[harmonic transition-state theory on optB88-vdW//rev-vdW-DF2] the reaction HCOOH* → COOH* + H* on Rh(111) precovered with 9.9 F per nm², 1.01 nm² cell (remark: the same calculation in rev-vdW-DF2 missed its lab check on clean surfaces' barriers; the barrier may be too high, as the path starts above the reactants' lowest state): log10 of the forward rate constant in s⁻¹ (200 °C) = 0.8, log10 of the forward rate constant in s⁻¹ (300 °C) = 2.8, log10 of the forward rate constant in s⁻¹ (400 °C) = 4.2, log10 of the backward rate constant in s⁻¹ (300 °C, per site at unit coverages) = 5.4
[harmonic transition-state theory on r2SCAN+rVV10//rev-vdW-DF2] conversion of adsorbed (CH3)3CNH2 to adsorbed CH3C(CH2)(CH3)NH2 plus adsorbed hydrogen on Ir(111) covered beforehand by 1.9 hfac per nm², 1.61 nm² cell, hfac: hexafluoroacetylacetonate (remark: the same calculation in rev-vdW-DF2 missed its lab check on clean surfaces' barriers; may be too fast, as any rise to the separated fragments isn't counted): log10 of the forward rate constant in s⁻¹ (200 °C) = 7.9, log10 of the forward rate constant in s⁻¹ (300 °C) = 8.7, log10 of the forward rate constant in s⁻¹ (400 °C) = 9.3
[harmonic transition-state theory on RPBE//rev-vdW-DF2] the reaction CH3CH(CH3)OH* → CH3CH(CH2)OH* + H* on Ru(0001) precovered with 2.9 PF3 per nm², 1.02 nm² cell (remark: may be too fast, as any rise to the separated fragments isn't counted): log10 of the forward rate constant in s⁻¹ (200 °C) = 2.9, log10 of the forward rate constant in s⁻¹ (300 °C) = 4.5, log10 of the forward rate constant in s⁻¹ (400 °C) = 5.6
[harmonic transition-state theory on rev-vdW-DF2] CH3CH2OH* dissociation to CH3CHOH* and H* on the Mo(110) surface with 2.3 preadsorbed EtCp ligands per nm², supercell area of 1.75 nm² (remark: this method missed its lab check on clean surfaces' barriers): log10 of the forward rate constant in s⁻¹ (200 °C) = 3.5, log10 of the forward rate constant in s⁻¹ (300 °C) = 4.9, log10 of the forward rate constant in s⁻¹ (400 °C) = 5.8, log10 of the backward rate constant in s⁻¹ (300 °C, per site at unit coverages) = 0.3, log10 of the reaction probability per collision from the gas (300 °C, if the layer doesn't block it) = -7.2